Relaxed structures from a DFT study of these cases:
- an O vacancy with added F near the interface of amorphous Al2O3 on monolayer MoS2
- an O vacancy near the interface of amorphous Al2O3 on monolayer MoS2

They can include metastable forms and reference structures, such as a clean host or a free molecule. Learned potentials proposed many of the starting structures, and made any amorphous part.

A periodic cell (Al60FH8Mo16O93S32, net moment 1 μB), relaxed in r2SCAN+rVV10:
210
Lattice="12.6898 0 0 0 10.9897 0 0 0 19.6064" pbc="T T T"
S 3.63 1.705 1.516
S 6.795 1.706 1.519
S 9.961 1.705 1.525
S 2.028 4.452 1.529
S 5.21 4.451 1.519
S 8.377 4.454 1.516
S 11.554 4.455 1.511
S 0.45 7.203 1.505
S 3.635 7.188 1.515
S 6.794 7.197 1.529
S 9.953 7.208 1.519
S 2.05 9.939 1.539
S 5.22 9.942 1.521
S 8.376 9.944 1.526
S 11.518 9.942 1.541
S 0.42 1.711 1.597
Mo 2.049 0.795 3.078
Mo 5.209 0.786 3.072
Mo 8.374 0.788 3.076
Mo 11.528 0.775 3.096
Mo 3.622 3.535 3.075
Mo 6.795 3.538 3.076
Mo 9.965 3.549 3.072
Mo 0.44 3.562 3.099
Mo 2.034 6.289 3.067
Mo 5.212 6.272 3.081
Mo 8.377 6.278 3.075
Mo 11.551 6.29 3.057
Mo 0.427 9.022 3.071
Mo 3.644 9.013 3.072
Mo 6.798 9.028 3.084
Mo 9.954 9.03 3.092
S 0.447 1.707 4.639
S 3.632 1.702 4.62
S 6.791 1.706 4.633
S 9.958 1.72 4.623
S 5.209 4.442 4.634
S 8.381 4.45 4.633
S 2.042 4.47 4.631
S 11.542 4.487 4.614
S 0.445 7.195 4.624
S 3.623 7.19 4.632
S 6.798 7.193 4.639
S 9.967 7.193 4.628
S 2.035 9.927 4.59
S 5.211 9.947 4.633
S 11.549 9.938 4.643
S 8.374 9.95 4.645
H 2.075 10.719 6.556
H 8.297 7.024 6.779
H 8.808 1.468 6.917
H 3.205 2.34 7.268
O 2.246 2.678 7.336
O 11.389 3.395 7.27
O 2.265 10.969 7.48
O 9.305 1.442 7.74
F 11.293 6.162 7.695
O 8.496 6.925 7.724
O 10.727 8.943 7.656
O 12.309 0.604 7.833
O 4.721 2.08 7.772
O 0.865 8.843 7.889
Al 11.044 1.889 7.975
O 6.698 4.576 8.04
O 3.942 4.857 8.022
O 1.062 5.401 8.043
Al 1.271 1.381 8.198
Al 10.17 7.456 8.234
Al 12.089 9.808 8.233
Al 12.15 4.532 8.294
Al 5.309 3.621 8.39
Al 2.317 4.148 8.355
Al 1.113 7.164 8.439
O 2.88 7.611 8.406
O 4.559 9.93 8.418
Al 2.616 9.464 8.479
Al 7.168 6.083 8.649
O 5.711 7.188 8.579
Al 5.188 0.657 8.671
Al 4.115 6.429 8.778
O 6.844 1.096 9.132
O 0.483 2.904 9.155
Al 8.587 1.418 9.412
Al 5.561 8.775 9.36
O 2.216 1.17 9.684
O 10.658 1.932 9.739
O 11.563 4.71 9.943
O 10.136 7.158 9.929
O 0.221 7.275 9.959
O 12.052 9.922 10.029
O 2.708 3.879 10.053
O 5.298 3.436 10.197
O 2.155 9.708 10.229
O 9.318 10.969 10.175
O 6.902 9.359 10.264
O 7.617 6.197 10.358
O 4.812 0.632 10.453
O 3.816 6.172 10.517
Al 1.687 2.588 10.597
O 8.018 2.561 10.665
Al 11.757 3.033 10.723
Al 11.066 0.238 10.773
Al 11.549 6.3 10.782
Al 3.101 0.228 10.933
Al 6.206 1.933 10.872
O 4.646 8.61 10.854
Al 0.58 8.829 10.912
Al 4.06 4.47 11.12
Al 8.22 10.073 11.165
O 12.45 1.244 11.341
Al 8.964 7.122 11.373
Al 3.467 7.565 11.617
O 0.562 3.337 11.806
Al 6.854 5.61 11.835
Al 5.609 9.947 11.77
O 9.201 8.809 11.885
O 7.017 0.183 12.009
O 2.552 1.71 12.079
Al 8.825 3.109 12.1
O 10.567 3.429 12.085
O 10.246 6.154 12.118
O 1.787 7.907 12.07
O 12.594 5.721 12.264
O 12.093 8.429 12.331
O 5.325 4.984 12.35
O 3.901 10.402 12.38
O 10.592 10.817 12.509
O 5.833 2.293 12.641
O 2.916 4.36 12.6
O 7.708 4.306 12.709
Al 0.698 1.628 12.839
O 7.766 6.79 12.788
Al 1.043 4.468 13.105
Al 10.952 4.88 13.116
Al 0.515 7.169 13.143
Al 10.607 9.122 13.111
O 8.779 1.779 13.22
O 6.202 9.013 13.186
O 4.046 7.146 13.266
O 1.358 0.049 13.642
Al 7.048 1.243 13.645
Al 3.207 2.714 13.629
Al 10.301 1.065 13.706
Al 6.05 3.816 13.759
Al 3.103 10.799 13.835
Al 3.486 5.582 13.98
O 11.988 1.57 14.072
O 1.47 2.869 14.121
Al 8.123 5.703 14.142
O 1.64 5.886 14.117
Al 4.93 8.366 14.187
O 12.207 4.365 14.325
O 9.641 4.759 14.336
O 4.292 3.897 14.548
O 9.463 8.612 14.509
O 3.716 1.261 14.616
O 12.178 7.155 14.672
O 6.848 2.601 14.847
O 6.564 5.247 14.819
Al 7.506 9.134 14.786
O 11.681 9.75 14.839
O 6.955 10.888 14.819
O 3.655 9.477 14.888
Al 0.249 10.95 15.014
O 9.783 0.449 15.227
Al 12.584 2.826 15.391
O 6.047 8.251 15.52
Al 0.041 5.645 15.697
O 3.773 6.011 15.715
O 8.453 6.54 15.766
Al 10.078 7.158 15.835
Al 12.564 8.369 15.983
O 1.172 9.604 16.039
Al 10.047 9.824 16.044
Al 9.887 4.353 16.076
O 0.517 1.265 16.215
O 10.804 2.832 16.251
Al 4.091 1.402 16.367
Al 4.274 4.416 16.444
O 10.995 5.696 16.406
O 8.269 9.62 16.45
O 0.657 4.113 16.51
Al 2.882 9.523 16.476
Al 6.983 2.742 16.616
Al 7.046 5.482 16.613
Al 7.076 0.011 16.672
Al 9.849 1.407 16.706
O 0.996 6.972 16.662
O 3.303 2.916 16.774
O 8.306 4.116 16.805
O 10.932 8.374 16.772
O 5.732 1.291 16.883
Al 2.709 6.642 17.006
O 5.852 4.077 17.051
O 3.011 0.175 17.165
O 8.156 1.437 17.159
Al 5.581 8.081 17.212
O 3.649 8.166 17.317
O 10.593 0.003 17.477
Al 1.967 3.739 17.596
Al 1.37 0.766 17.655
O 6.291 6.633 17.692
O 5.973 9.778 17.719
O 2.945 5.145 17.887
H 11.355 10.821 18.066
H 5.505 10.193 18.454
O 0.369 10.68 18.536
O 1.502 2.324 18.562
H 0.63 10.197 19.324
H 0.997 2.304 19.407

A periodic cell (Al60FH8Mo16O93S32, charge +1), relaxed in r2SCAN+rVV10:
210
Lattice="12.6898 0 0 0 10.9897 0 0 0 19.6064" pbc="T T T"
S 3.616 1.663 1.514
S 6.782 1.661 1.511
S 9.953 1.659 1.515
S 2.016 4.404 1.538
S 5.194 4.405 1.513
S 8.365 4.407 1.506
S 11.549 4.407 1.505
S 3.62 7.145 1.51
S 0.443 7.156 1.496
S 6.779 7.152 1.517
S 9.944 7.162 1.506
S 2.042 9.894 1.529
S 5.202 9.897 1.517
S 8.365 9.899 1.513
S 11.513 9.899 1.527
S 0.414 1.67 1.585
Mo 11.541 6.245 3.05
Mo 2.033 0.748 3.075
Mo 5.199 0.743 3.072
Mo 8.364 0.741 3.068
Mo 11.529 0.734 3.087
Mo 0.431 3.51 3.105
Mo 3.613 3.49 3.081
Mo 6.783 3.491 3.072
Mo 9.957 3.503 3.065
Mo 2.027 6.244 3.068
Mo 5.198 6.23 3.077
Mo 8.368 6.234 3.066
Mo 0.424 8.98 3.063
Mo 3.627 8.97 3.073
Mo 6.787 8.985 3.077
Mo 9.946 8.987 3.08
S 0.436 1.659 4.645
S 3.619 1.653 4.625
S 6.783 1.66 4.632
S 9.95 1.672 4.617
S 2.03 4.426 4.641
S 5.201 4.399 4.638
S 8.371 4.406 4.63
S 11.528 4.443 4.617
S 3.613 7.146 4.636
S 6.787 7.15 4.633
S 0.431 7.154 4.622
S 9.957 7.15 4.62
S 2.02 9.882 4.594
S 5.201 9.902 4.634
S 8.366 9.905 4.639
S 11.539 9.894 4.637
H 2.055 10.69 6.575
H 8.306 7.029 6.783
H 8.823 1.487 6.927
H 3.239 2.331 7.284
O 2.275 2.667 7.332
O 11.419 3.382 7.254
O 2.287 10.956 7.48
O 10.755 8.93 7.631
O 9.331 1.444 7.742
F 11.297 6.146 7.679
O 8.511 6.923 7.724
O 12.334 0.595 7.824
O 4.742 2.066 7.763
O 0.888 8.834 7.882
Al 11.074 1.882 7.982
O 6.706 4.573 8.025
O 3.949 4.845 8.028
O 1.077 5.396 8.034
Al 1.297 1.373 8.202
Al 10.189 7.451 8.231
Al 12.11 9.796 8.234
Al 12.166 4.526 8.286
Al 5.321 3.611 8.393
Al 2.321 4.133 8.369
Al 1.136 7.157 8.445
O 2.901 7.603 8.407
O 4.574 9.917 8.428
Al 2.64 9.454 8.491
Al 7.182 6.074 8.65
O 5.723 7.176 8.59
Al 5.206 0.646 8.677
Al 4.127 6.416 8.79
O 6.863 1.091 9.128
O 0.514 2.902 9.142
Al 8.605 1.412 9.414
Al 5.57 8.761 9.381
O 2.244 1.164 9.686
O 10.687 1.927 9.74
O 11.58 4.702 9.934
O 10.16 7.16 9.923
O 0.241 7.271 9.959
O 12.07 9.916 10.023
O 2.722 3.874 10.067
O 5.308 3.421 10.192
O 2.173 9.702 10.236
O 9.339 10.964 10.17
O 6.915 9.353 10.272
O 7.646 6.191 10.351
O 4.835 0.62 10.458
O 3.824 6.169 10.528
Al 1.701 2.577 10.6
O 8.037 2.558 10.663
Al 11.772 3.033 10.728
Al 11.089 0.234 10.772
Al 11.565 6.293 10.775
Al 3.124 0.221 10.941
Al 6.226 1.927 10.869
O 4.659 8.599 10.881
Al 0.6 8.824 10.916
Al 4.076 4.468 11.127
Al 8.241 10.07 11.164
O 12.484 1.237 11.334
Al 8.986 7.124 11.369
Al 3.482 7.548 11.646
O 0.578 3.333 11.802
Al 6.883 5.612 11.826
Al 5.631 9.947 11.779
O 9.223 8.808 11.882
O 7.042 0.176 12.012
O 2.578 1.712 12.082
Al 8.844 3.103 12.1
O 10.583 3.424 12.084
O 10.26 6.146 12.107
O 1.801 7.899 12.084
O 5.359 4.977 12.328
O 12.606 5.719 12.256
O 12.105 8.432 12.325
O 3.925 10.411 12.399
O 10.612 10.821 12.504
O 5.862 2.286 12.635
O 2.924 4.382 12.618
O 7.73 4.305 12.713
Al 0.713 1.623 12.842
O 7.786 6.789 12.786
Al 1.044 4.467 13.102
Al 10.963 4.879 13.113
Al 0.506 7.171 13.14
Al 10.623 9.129 13.111
O 8.798 1.778 13.224
O 6.218 9.009 13.193
O 4.047 7.131 13.32
Al 7.07 1.237 13.646
Al 3.218 2.709 13.613
O 1.379 0.052 13.65
Al 10.32 1.063 13.707
Al 6.099 3.814 13.72
Al 3.123 10.812 13.852
Al 3.438 5.59 14.024
O 12.007 1.566 14.072
O 1.488 2.871 14.115
Al 8.137 5.711 14.148
O 1.614 5.894 14.133
Al 4.941 8.383 14.194
O 12.216 4.359 14.315
O 9.658 4.769 14.338
O 4.343 3.881 14.503
O 9.473 8.629 14.507
O 3.716 1.28 14.646
O 12.142 7.153 14.663
O 6.872 2.606 14.845
O 6.574 5.245 14.835
Al 7.52 9.128 14.792
O 11.709 9.746 14.829
O 6.963 10.886 14.822
O 3.666 9.487 14.903
Al 0.261 10.961 15.017
O 9.803 0.44 15.227
Al 12.613 2.834 15.389
O 6.054 8.236 15.524
Al 0.07 5.652 15.688
O 3.686 5.883 15.817
O 8.482 6.553 15.761
Al 10.128 7.146 15.806
Al 12.572 8.38 15.97
Al 10.046 9.814 16.048
Al 9.93 4.349 16.071
O 1.174 9.633 16.085
O 0.533 1.276 16.215
O 10.833 2.824 16.249
Al 4.43 4.335 16.284
Al 4.096 1.426 16.399
O 11.027 5.689 16.413
O 0.698 4.119 16.484
Al 2.892 9.52 16.487
O 8.271 9.62 16.459
Al 7.036 2.744 16.613
Al 7.107 5.499 16.63
O 0.995 7.009 16.63
Al 7.084 0.014 16.67
Al 9.874 1.402 16.701
O 3.366 2.996 16.816
O 8.355 4.12 16.809
O 10.944 8.376 16.767
O 5.747 1.306 16.889
O 5.921 4.08 17.077
Al 2.67 6.619 17.114
O 3.026 0.185 17.188
O 8.18 1.432 17.159
Al 5.592 8.076 17.217
O 3.657 8.151 17.319
O 10.601 10.987 17.486
Al 1.99 3.812 17.623
Al 1.377 0.778 17.653
O 6.335 6.645 17.706
O 5.971 9.785 17.715
H 11.374 10.827 18.063
O 2.679 5.273 18.189
H 5.44 10.232 18.384
O 1.531 2.345 18.544
O 0.363 10.767 18.614
H 0.647 10.043 19.173
H 1.004 2.34 19.366

A periodic cell (Al60FH8Mo16O93S32, charge +1), relaxed in HSE06+D3(BJ):
210
Lattice="12.6898 0 0 0 10.9897 0 0 0 19.6064" pbc="T T T"
S 3.559 1.734 1.549
S 6.723 1.731 1.542
S 9.897 1.729 1.548
S 5.135 4.476 1.547
S 8.308 4.476 1.539
S 11.491 4.478 1.543
S 0.385 7.225 1.538
S 3.56 7.214 1.549
S 9.889 7.23 1.542
S 5.144 9.965 1.55
S 8.308 9.967 1.546
S 0.361 1.745 1.606
S 1.959 4.476 1.573
S 6.72 7.22 1.552
S 1.982 9.963 1.569
S 11.46 9.969 1.561
Mo 1.975 0.821 3.088
Mo 5.142 0.812 3.083
Mo 8.306 0.811 3.079
Mo 11.474 0.806 3.098
Mo 0.374 3.579 3.118
Mo 3.555 3.56 3.095
Mo 6.725 3.561 3.085
Mo 9.899 3.572 3.08
Mo 1.969 6.313 3.088
Mo 5.139 6.299 3.093
Mo 8.309 6.303 3.08
Mo 11.484 6.313 3.071
Mo 3.569 9.041 3.09
Mo 0.365 9.05 3.084
Mo 6.729 9.054 3.09
Mo 9.89 9.057 3.094
S 0.38 1.729 4.635
S 3.563 1.723 4.617
S 6.725 1.729 4.622
S 9.89 1.739 4.609
S 1.972 4.492 4.637
S 5.143 4.468 4.63
S 8.312 4.475 4.622
S 11.47 4.508 4.616
S 0.373 7.222 4.621
S 3.556 7.216 4.633
S 6.73 7.219 4.627
S 9.897 7.22 4.614
S 1.963 9.958 4.59
S 5.145 9.972 4.627
S 8.308 9.975 4.63
S 11.479 9.967 4.63
H 2.058 10.679 6.594
H 8.316 7.026 6.796
H 8.865 1.519 6.936
H 3.243 2.328 7.304
O 11.441 3.37 7.267
O 2.285 2.657 7.35
O 2.287 10.942 7.496
F 11.29 6.13 7.685
O 8.512 6.921 7.735
O 10.775 8.914 7.651
O 12.349 0.586 7.84
O 9.353 1.449 7.756
O 4.752 2.062 7.779
O 0.898 8.822 7.902
Al 11.098 1.879 8.004
O 6.691 4.58 8.039
O 3.942 4.838 8.049
O 1.082 5.39 8.054
Al 1.31 1.364 8.217
Al 10.196 7.44 8.24
Al 12.173 4.52 8.295
Al 12.123 9.787 8.25
Al 5.317 3.608 8.407
Al 2.317 4.119 8.391
O 2.905 7.596 8.424
O 4.575 9.917 8.436
Al 1.146 7.148 8.466
Al 2.64 9.447 8.51
O 5.718 7.175 8.603
Al 5.21 0.644 8.691
Al 7.178 6.075 8.659
Al 4.127 6.407 8.806
O 6.868 1.088 9.139
O 0.534 2.894 9.15
Al 8.61 1.4 9.418
Al 5.56 8.758 9.388
O 2.255 1.155 9.698
O 10.708 1.912 9.754
O 11.592 4.688 9.939
O 10.163 7.14 9.927
O 0.238 7.262 9.966
O 12.083 9.915 10.034
O 2.73 3.86 10.082
O 5.312 3.411 10.2
O 2.174 9.698 10.248
O 9.346 10.957 10.169
O 6.904 9.358 10.273
O 7.647 6.19 10.355
O 4.845 0.606 10.468
O 3.824 6.16 10.539
Al 1.711 2.564 10.611
O 8.053 2.553 10.657
Al 11.787 3.023 10.737
Al 11.1 0.234 10.772
Al 11.567 6.279 10.777
Al 3.131 0.211 10.947
Al 6.244 1.922 10.866
O 4.654 8.595 10.884
Al 0.601 8.813 10.92
Al 4.084 4.459 11.131
Al 8.242 10.062 11.155
O 12.494 1.237 11.339
Al 8.993 7.111 11.371
Al 3.48 7.543 11.646
O 0.589 3.325 11.806
Al 6.891 5.605 11.826
Al 5.635 9.956 11.764
O 9.224 8.8 11.869
O 7.054 0.173 12.003
O 2.585 1.704 12.088
Al 8.856 3.096 12.094
O 10.592 3.417 12.079
O 10.268 6.138 12.105
O 1.799 7.887 12.078
O 5.368 4.972 12.323
O 12.606 5.702 12.251
O 12.108 8.419 12.321
O 3.929 10.406 12.398
O 10.62 10.81 12.493
O 5.886 2.28 12.622
O 2.931 4.37 12.619
O 7.741 4.298 12.698
Al 0.72 1.621 12.844
O 7.796 6.777 12.781
Al 1.047 4.458 13.102
Al 10.973 4.869 13.101
Al 0.505 7.155 13.127
Al 10.627 9.121 13.097
O 8.815 1.77 13.211
O 6.223 9.011 13.173
O 4.047 7.13 13.315
O 1.382 0.053 13.644
Al 7.087 1.236 13.626
Al 3.214 2.708 13.61
Al 10.332 1.052 13.691
Al 6.108 3.802 13.704
Al 3.123 10.822 13.84
Al 3.442 5.583 14.007
O 12.012 1.558 14.063
O 1.489 2.867 14.111
Al 8.149 5.689 14.131
O 1.618 5.888 14.112
Al 4.938 8.398 14.166
O 12.221 4.35 14.306
O 9.668 4.751 14.318
O 4.354 3.869 14.485
O 9.477 8.624 14.485
O 3.716 1.283 14.635
O 12.139 7.14 14.645
O 6.884 2.597 14.823
O 6.587 5.229 14.814
Al 7.517 9.132 14.763
O 11.714 9.738 14.81
O 6.967 10.885 14.795
O 3.666 9.495 14.884
Al 0.263 10.952 15.003
O 9.81 0.429 15.204
Al 12.609 2.825 15.378
O 6.053 8.242 15.491
Al 0.067 5.642 15.672
O 8.499 6.531 15.733
O 3.682 5.859 15.797
Al 10.138 7.135 15.772
Al 12.571 8.371 15.945
Al 9.931 4.342 16.049
Al 10.044 9.801 16.018
O 1.173 9.622 16.06
O 0.53 1.268 16.2
O 10.828 2.814 16.231
Al 4.44 4.321 16.257
Al 4.097 1.42 16.384
O 11.029 5.678 16.392
O 8.269 9.617 16.424
O 0.696 4.109 16.468
Al 2.887 9.515 16.462
Al 7.085 0.009 16.636
Al 7.041 2.736 16.585
Al 7.113 5.486 16.601
O 0.994 7 16.601
Al 9.873 1.39 16.673
O 10.942 8.365 16.736
O 3.374 2.993 16.802
O 8.358 4.11 16.787
O 5.749 1.295 16.862
O 8.18 1.423 17.129
O 5.928 4.068 17.052
Al 2.666 6.606 17.084
O 3.019 0.181 17.164
Al 5.592 8.067 17.178
O 3.654 8.139 17.279
O 10.593 10.976 17.462
Al 1.375 0.779 17.636
Al 1.994 3.809 17.599
O 6.336 6.638 17.66
O 5.977 9.769 17.688
H 11.364 10.822 18.036
O 2.663 5.272 18.167
H 5.475 10.199 18.383
O 1.538 2.345 18.529
O 0.362 10.766 18.587
H 0.662 10.146 19.247
H 1.003 2.348 19.34

A periodic cell (Al60FH8Mo16O94S32, net moment 1 μB), relaxed in r2SCAN+rVV10:
211
Lattice="12.6898 0 0 0 10.9897 0 0 0 19.6064" pbc="T T T"
S 3.634 1.515 1.511
S 6.806 1.514 1.517
S 9.975 1.511 1.527
S 2.039 4.255 1.536
S 5.218 4.257 1.514
S 8.389 4.259 1.519
S 11.568 4.257 1.514
S 0.46 7.005 1.493
S 3.644 7 1.502
S 6.806 7.006 1.519
S 9.967 7.016 1.515
S 2.059 9.751 1.516
S 5.224 9.753 1.514
S 8.389 9.757 1.521
S 11.532 9.757 1.531
S 0.435 1.526 1.593
Mo 2.053 0.597 3.072
Mo 5.218 0.598 3.07
Mo 8.385 0.597 3.08
Mo 11.551 0.588 3.097
Mo 3.634 3.344 3.078
Mo 6.802 3.345 3.077
Mo 0.456 3.364 3.11
Mo 9.979 3.35 3.076
Mo 2.051 6.097 3.058
Mo 5.219 6.085 3.072
Mo 8.389 6.09 3.073
Mo 11.563 6.097 3.058
Mo 0.447 8.834 3.052
Mo 3.645 8.826 3.065
Mo 6.807 8.84 3.075
Mo 9.968 8.841 3.087
S 0.463 1.512 4.646
S 3.638 1.507 4.622
S 6.798 1.514 4.635
S 9.97 1.519 4.636
S 2.058 4.286 4.635
S 5.218 4.257 4.635
S 8.389 4.259 4.635
S 11.553 4.29 4.617
S 0.463 7.01 4.611
S 3.635 7.001 4.626
S 6.803 7.006 4.631
S 9.98 7.006 4.625
S 2.041 9.727 4.582
S 11.566 9.74 4.638
S 5.218 9.755 4.628
S 8.384 9.757 4.643
H 1.921 10.607 6.553
H 8.326 7 6.776
H 3.282 2.368 7.254
H 9.238 2.442 7.256
O 2.302 2.662 7.271
O 11.35 3.61 7.336
O 2.31 10.919 7.382
O 11.643 6.643 7.646
O 4.746 2.066 7.743
O 8.518 6.931 7.722
O 10.551 9.201 7.665
O 12.375 0.687 7.816
O 0.762 8.949 7.812
O 9.533 1.816 7.927
O 6.649 4.593 8.02
O 1.073 5.392 8.022
Al 1.401 1.339 8.144
O 3.849 4.807 8.071
Al 12 4.976 8.13
Al 10.233 7.594 8.195
Al 12.017 9.931 8.205
Al 11.404 2.155 8.269
Al 0.78 7.197 8.26
O 2.737 7.611 8.286
Al 5.248 3.636 8.398
Al 2.174 4.068 8.429
Al 2.547 9.418 8.446
O 4.552 9.933 8.414
Al 7.12 6.115 8.624
O 5.617 7.175 8.552
Al 5.169 0.652 8.694
Al 3.961 6.436 8.732
O 0.531 2.793 9.048
O 6.831 1.15 9.132
Al 8.542 1.513 9.387
Al 5.529 8.763 9.356
O 2.381 1.157 9.611
O 11.574 4.929 9.87
O 10.096 7.265 9.893
O 0.204 7.372 9.938
O 10.968 2.036 10.028
O 12.031 9.963 9.993
O 9.378 0.149 10.13
O 2.584 3.798 10.131
O 5.226 3.402 10.187
O 6.889 9.421 10.201
O 2.156 9.716 10.193
O 7.58 6.255 10.33
O 4.856 0.572 10.501
O 3.741 6.174 10.484
Al 1.554 2.407 10.595
O 8.027 2.663 10.652
Al 11.238 0.356 10.806
Al 11.661 3.459 10.813
Al 11.534 6.521 10.809
Al 3.106 0.201 10.939
Al 6.209 1.966 10.877
O 4.656 8.599 10.875
Al 0.602 8.862 10.882
Al 8.233 10.191 11.037
Al 3.972 4.471 11.097
Al 8.918 7.224 11.313
O 0.238 0.933 11.354
Al 3.442 7.554 11.606
Al 5.605 10.019 11.726
O 0.45 3.279 11.805
Al 6.823 5.694 11.818
O 9.177 8.92 11.762
O 7.049 0.254 11.968
O 1.767 7.874 11.981
O 2.604 1.724 12.109
Al 8.809 3.213 12.109
O 10.499 3.691 12.123
O 10.212 6.335 12.131
O 5.31 5.009 12.279
O 12.555 5.768 12.285
O 12.039 8.431 12.278
O 3.874 10.389 12.41
O 10.65 10.912 12.464
O 5.871 2.352 12.634
O 2.857 4.426 12.623
O 7.7 4.411 12.727
O 7.724 6.894 12.758
Al 0.779 1.573 12.911
Al 10.535 9.188 12.999
Al 0.972 4.465 13.1
O 8.806 1.866 13.215
Al 10.947 5.12 13.198
Al 0.525 7.268 13.192
O 6.167 9.106 13.172
O 3.988 7.166 13.314
Al 7.066 1.318 13.632
Al 3.208 2.757 13.598
Al 10.297 1.092 13.709
Al 6.083 3.902 13.709
O 1.41 0.095 13.817
Al 3.141 10.863 13.88
O 11.99 1.58 14.049
Al 3.342 5.64 14.029
O 1.47 2.889 14.11
Al 8.123 5.857 14.15
O 1.52 5.862 14.169
Al 4.885 8.445 14.157
O 12.156 4.346 14.334
O 9.636 4.904 14.4
F 1.146 8.399 14.422
O 9.323 8.905 14.356
O 4.328 3.949 14.482
O 3.747 1.345 14.642
O 11.805 6.983 14.694
Al 7.48 9.221 14.716
O 6.866 2.691 14.839
O 6.57 5.346 14.835
O 11.682 9.765 14.819
O 6.913 10.975 14.806
O 3.648 9.546 14.95
Al 0.193 0.009 15.07
O 9.774 0.466 15.217
Al 12.56 2.845 15.387
O 6.019 8.28 15.475
Al 0.015 5.613 15.719
O 3.616 5.911 15.828
O 8.52 6.68 15.762
Al 12.59 8.402 15.813
Al 10.26 6.998 15.88
Al 9.985 9.782 15.952
Al 9.889 4.326 16.096
O 0.438 1.322 16.244
O 10.771 2.804 16.23
Al 4.401 4.379 16.257
Al 4.063 1.469 16.404
O 8.205 9.687 16.442
O 1.05 9.806 16.427
O 0.668 4.093 16.491
Al 2.823 9.553 16.504
Al 7.001 2.814 16.61
Al 7.094 5.585 16.617
O 11.022 5.563 16.612
O 0.906 7.01 16.61
Al 7.035 0.075 16.652
Al 9.828 1.389 16.697
O 10.922 8.387 16.703
O 3.356 3.046 16.814
O 8.31 4.188 16.829
O 5.718 1.379 16.898
O 5.89 4.161 17.065
Al 2.579 6.628 17.114
O 3.022 0.222 17.193
O 8.14 1.489 17.155
Al 5.535 8.13 17.16
O 3.588 8.165 17.317
O 10.544 10.983 17.485
Al 1.289 0.648 17.612
Al 1.95 3.783 17.629
O 6.318 6.732 17.695
O 5.895 9.845 17.674
H 11.277 10.876 18.11
O 2.562 5.287 18.21
H 5.284 10.317 18.25
O 1.517 2.271 18.512
H 0.301 9.881 18.747
O 0.365 10.834 18.855
H 0.982 2.271 19.321
